DFT results

At the HISS level, Si_C near the SiO2/4H-SiC heterointerface, model 3 with both polar faces (4H-SiC(0001)/SiO2, Si face, interface 1, 0.7 Å inside the SiC, site coordination 4 Si) (remark: one site in one model; shallow levels aren't counted) shows a favoured charge state with the Fermi energy at the 4H-SiC VBM of 2 e and a stable charge state at the CBM of 4H-SiC of 0.00 e.